| Compound | Symmetry | System | Theory | Remark | Result |
|---|---|---|---|---|---|
| TaN/o-Hf₀.₅Zr₀.₅O₂/TaN stack in short circuit ((001)-oriented Pca2_1 film, Ta-terminated (111) electrodes) | - | 8 cation planes thick, ordered alloy, rock-salt TaN strained to fit the film, abrupt single-domain model, polarization counted from cubic fluorite, with 1 O removed for each outermost cation at its top interface, polarized away from the top interface | TASK on r2SCAN+rVV10 geometries | not checked against measurements; an electrode reconstructed in the reference capacitor | shift of the top interface's electron barrier from the stoichiometric interface's 0.59 eV |
| Ir(111) with no preadsorbed species | - | band of the skeletal bend at CH bonded to two C and Co (mixed with the bend of CH bonded to two C and Co; the higher in wavenumber of 2 such; one mode per cell) at the reacting site after the step CoCp(CO)2 → Co(C5H5)(CO)* + CO*, cell area 1.0 nm² | rev-vdW-DF2 | such values missed their lab check in r2SCAN+rVV10; the product may have lower forms | harmonic wavenumber 806 cm-1 |
| sapphire (alumina) | - | pair made of a La dopant on an Al site and a native O interstitial, charge +2, spin 1, about C1 symmetry, nucleus: O with 4 Al at 1.86 to 2.02 Å, 4.81 Å from the atom with the most spin | DFT-HSE06 | - | isotropic ¹⁷O hyperfine coupling a -10.1 MHz; axial ¹⁷O hyperfine coupling b (A∥ = a + 2b) -8.28 MHz; quadrupole coupling eQVzz/h of ¹⁷O 1.76 MHz; field-gradient asymmetry η 0.55; net spin on the atom (in its Voronoi cell) 0.093 electrons; net s spin on the atom (in its PAW sphere) 0.003 electrons |
| HF-loaded (8.1 per nm²) GaN(10-10) with one OH bound to each top Ga and one H bound to each top N | - | 0.99 nm² surface cell | r2SCAN+rVV10 | a rebuilt layer, which a real surface needn't reach | mean Bader charge before the modification (lifted surface O bonded to 1 H of the added atoms) -1.26 e; mean Bader charge after the modification (lifted surface O bonded to 1 H of the added atoms) -1.25 e |
| NiSi2 | - | B step (close-packed, with a triangular microfacet) on the (111) surface, fluorite structure, unreconstructed, one layer high | r2SCAN+rVV10 on rescaled PBEsol geometries | this method missed its lab check; not converged with the slab's thickness or the k-mesh | step formation energy per length (extrapolated to an isolated step from terraces 4.4 to 14.3 Å wide) 96.3 meV/Å |
| reaction Ru(tmm)(CO)3* → Ru(tmm)(CO)2* + CO* on Ru(10-15) precovered with 8.9 CO per nm² | - | 1.69 nm² cell, tmm: trimethylenemethane | harmonic transition-state theory on r2SCAN+rVV10//rev-vdW-DF2 | the same calculation in rev-vdW-DF2 missed its lab check on clean surfaces' barriers; may be too fast, as any rise to the separated fragments isn't counted | log10 of the reaction probability per collision from the gas (300 °C, if the layer doesn't block it) 0.0 |
| amorphous Ga₂O₃ | - | Ga atom (bonded to 4 O; 2.32 Å from the defect) at interstitial H (charge -1; as a hydroxyl; nearest metals Ga at 2.3 Å, Ga at 2.3 Å, Ga at 2.4 Å, Ga at 2.5 Å and Ga at 2.9 Å) | LAK on r2SCAN geometries | such values missed their lab check; a learned potential made the glass; metals trap two of the electrons; includes a lasting rearrangement of the glass | quadrupole coupling C_Q of ⁷¹Ga -28.1 MHz |
| a bilayer of GaSe-type Ga2SSe (S-Ga-Ga-Se from the bottom) on PtSe2 in AbC BccB stacking | - | sites lettered from the bottom, anions in capitals, strained to a common lattice | r2SCAN+rVV10 | not checked against measurements | valence band maximum relative to the vacuum above (at 0.17 of the way from Γ to K) -5.582 eV; share of the valence band maximum on layer 1 from the bottom 72 %; share of the valence band maximum on layer 2 from the bottom 28 %; conduction band minimum relative to the vacuum above (at 0.72 of the way from Γ to K) -4.078 eV; share of the conduction band minimum on layer 1 from the bottom 99 %; share of the conduction band minimum on layer 2 from the bottom 1 % |
| TiO₂:Zn,W (rutile, 1 Zn_Ti + 1 W_Ti in 16 f.u.) | - | putative ground state (lowest found), stress-free, Fmm2, axes of the ideal rutile cell, a ≤ b | DFT-PBEsol | not checked against measurements; the cell is polar, so this may be a frozen ferroelectric's response; its symmetry isn't settled; undoped rutile TiO2 comes out much too soft; includes local shifts around the defects | ionic polarization from formal charges 2.7 μC/cm² |
| reaction AlH(CH3)2* → AlH(CH3)* + CH3* on Al-terminated γ-TiAl(110) precovered with 7.3 I per nm² | - | surface cell area 1.37 nm² | optB88-vdW//rev-vdW-DF2 | the same calculation in rev-vdW-DF2 missed its lab check on clean surfaces' barriers; the layer has a lower arrangement that the search missed; the barrier may be too high, as the path starts above the reactants' lowest state; the surface itself rearranges; counts from the reactant's rearranged layer; the top may be too high, as its layer is in a higher form than the reactant's; the search may have missed a lower arrangement of the layer; may include a further rebuilding of the surface; no saddle was found on the path; it binds differently on the clean surface; the clean surface's value is doubtful | energy of the proposed path's top less that on the clean surface, both relative to the gas 1.52 eV |
| Ni(dmap) adsorbed on Ni/Si-terminated NiSi(111) precovered with 10.4 O per nm² | - | 1.54 nm² cell, dmap: 1-dimethylamino-2-propoxide | optB88-vdW//rev-vdW-DF2 | the same calculation in rev-vdW-DF2 missed its lab check on clean surfaces; the surface itself rearranges; the layer rearranges into a lower form than its reference; the layer has a lower arrangement that the search missed; may include a further rebuilding of the surface | formation energy (against Ni(s), CH4(g), H2O(g), NH3(g) and H2(g)) 1.37 eV |
| Si(100)-(2×1) surface made up of H–Si–Si–OH dimers with all OH groups on one side of the row | - | band of the Si-H stretch of SiH bonded to three Si (one mode per cell) at the reacting site after the step O-H* + O-HfCl3* → (O)2HfCl2* + HCl (earlier: HfCl4 binds at O-H and loses Cl as HCl), cell area 1.2 nm² | DFT-PBEsol | not checked against measurements; the product may have lower forms | infrared intensity (per cell, field normal to the surface) 8.7 km/mol |
| gaseous V(tBu)Cl3 | - | name: (tert-butyl)trichlorovanadium | B2GP-PLYP-D3(BJ)//ωB97X-D3(BJ) | not checked against measurements; spin-contaminated; this method's vertical and adiabatic electronic energies are in an impossible order, so at least one is poor | vertical ionization energy 7.67 eV; adiabatic ionization energy (the cation is rearranged) 7.90 eV |
| amorphous oxide of In and Zn in the atomic ratio 1:2 | - | O atom (bonded to 2 In and 2 Zn; 3.07 Å from the defect) at an O vacancy holding one H (charge -1; as H on metal; the missing O was bonded to 5 Zn; nearest metals Zn at 1.8 Å, Zn at 1.9 Å, Zn at 2.1 Å, Zn at 2.2 Å and Zn at 2.3 Å) | DFT-r2SCAN | such values missed their lab check; a learned potential made the glass; it may ionize in a larger cell; metals trap two of the electrons, and in HSE06 such forms are almost never as stable as charge +1 | quadrupole coupling C_Q of ¹⁷O -2.42 MHz; field-gradient asymmetry η 0.82 |
| entrance-channel complex of the gas-phase Sn(CH₃)Cl₃ + Al(CH₃)₃ → Sn(CH₃)₂Cl₂ + Al(CH₃)₂Cl exchange reaction | - | spin-zero state | ωB97X-D3(BJ) | - | entropy at 298 K and 1 bar relative to the separated reactants -165.8 J/(mol K); total Hirshfeld charge on the first reactant's atoms 0.21 e |
| tetragonal niobium trialuminide | I4/mmm | Zn dopant on an Al site, most favorable crystallographically distinct site, rich conditions limited only by the pure elements or spontaneous vacancies, no other intermetallics or compounds included | optB86b-vdW on r2SCAN geometries | not checked against measurements | solution energy (Nb-rich, Zn from bulk Zn) -0.22 eV; solution energy (Al-rich, Zn from bulk Zn) 0.34 eV |
| (100) surface of TiN, initially bare, with 1.4 chlorine atoms added per square nanometer | - | recoil ejection of TiCl from the surface, TiCl with 5 Ti-N bonds to the surface given a translational kick straight out along the normal, its Ti starting 2.35 Å under the highest atom, in a 0.71 nm² cell at 0 K | DFT-r2SCAN | not checked against measurements | frozen-atom removal energy (to take neutral TiCl far away with every atom frozen) 8.26 eV |
| orthorhombic titanium disilicide | Fddd | freestanding 0.87-nm-thick (111)-oriented thin film, a < b < c setting, 14 atomic layers, Si-terminated on both faces with the cut 0.28 Å above the next Si layer, ordered H adlayer of 4.4 atoms/nm² on the top face, 300 K, current along [1-10] | PBEsol on rescaled r2SCAN geometries | not checked against measurements; for the clean film: partly reconstructed from the ideal cut | ratio to the clean film's ballistic conductance (along the same crystal direction) 0.718 |
| a regular Al-O bond near the interface of orthorhombic HfO2(100) on amorphous Al2O3 | - | 1.1 Å into the amorphous Al2O3 from interface 1, total charge 0, reaction: Al-O + H2 → Al-H + H-O | HISS | one path at one site in one model; an end point may not be fully relaxed; may include a change elsewhere in the stack; not checked against measurements | forward barrier 0.66 eV; reverse barrier 0.47 eV; reaction energy (final less initial state) 0.20 eV |
| HfO₂ (polar orthorhombic Pca2₁) doped with Y on 12.5% of the cation sublattice and charge-balanced by vacancies on 3.12% of O sites | - | in-plane lattice fixed to the polar phase's (111) plane at 0% biaxial strain, most stable orientation of this phase, one Hf₂₈Y₄O₆₂ special quasirandom structure | HSE06 on r2SCAN+rVV10 geometries | not checked against measurements | energy relative to the polar Pca21 film 0.0 meV per formula unit |
| a-La₂Si₂O₇ | - | reaction Si-O + HBr → Si-Br + H-O of one molecule with one Si-O bond, attack at the Si of one SiO4 unit, 1.66 Å bond taken as typical, leaving O shared by 2 Si with a bridging angle of 118° | PBE0-D3(BJ) on r2SCAN+rVV10 geometries | barely checked against measurements; a learned potential made the glass; other bonds change too; probably about 0.2 eV too low, to judge by coupled cluster on molecules; the search is unsure in glasses with a metal; the highest of 3 saddles; includes the molecule's move from another atom, where it may react more easily; next to no barrier is left with zero-point energy; a higher saddle may lie on the way | activation barrier (from the molecule's lowest state beside the bond) -0.08 eV |
| pristine (110) face of NiAl | - | ordered monolayer of the phosphonic acid C10H6F17O3P (R-PO(OH)2 → RPO3H* + ½ H2, R = 1H,1H,2H,2H-perfluorodecyl), 3.46 molecules/nm², 2 per cell | rev-vdW-DF2 | this kind of calculation missed its lab check; such changes were mostly too negative | change in work function on coating -0.42 eV |
| unsupported (101) nanosheet comprising 5 cationic layers of t-Hf₀.₅Zr₀.₅O₂ (P42/nmc) | - | indexing cell 3.6 × 3.6 × 5.2 Å, alternate-plane Hf/Zr order, adsorbate per face: 4 O as peroxide per 45 Å² | LDA on r2SCAN+rVV10 geometries | not checked against measurements; the bare film is only metastable; it may have no barrier to the lower form; only metastable | energy change from the bare film (per O added as a peroxide, taking up O2, negative if favorable) 0.090 eV |
| cubic indium arsenide | F-43m | (111) cleavage, cleaved between atomic layers 2.65 Å apart, one surface In-terminated and the other As-terminated | DFT-r2SCAN | may depend on the slab's thickness | rigid separation energy (rigidly separated, far apart) 2.183 J/m² |